Calculated properties

According to RPBE on rescaled r2SCAN geometries, a freestanding (110) thin film (t = 0.64 nm) of IrAl (space group Pm-3m) (3 atomic layers) (remark: this method missed its lab check on elements' work functions) has a Φ of 4.89 eV. At the DFT (r2SCAN) level, an O atom (bonded to 2 In and 2 Zn; to 1 In, 1 Ga and 2 Zn without the defect; 3.32 Å from the defect) at interstitial H (charge -1; as a hydroxyl; nearest metals Ga at 2.5 Å, In at 2.5 Å, In at 2.6 Å, In at 2.7 Å and Zn at 2.8 Å) in amorphous oxide with a metal composition of In:Ga:Zn = 1:1:4 (remark: such values missed their lab check; a learned potential made the glass; it may ionize in a larger cell; metals trap two of the electrons, and in HSE06 such forms are almost never as stable as charge +1; includes a lasting rearrangement of the glass) shows a ¹⁷O quadrupole coupling C_Q (eQV_zz/h) of 1.92 MHz and a quadrupolar asymmetry parameter ηQ of 0.44.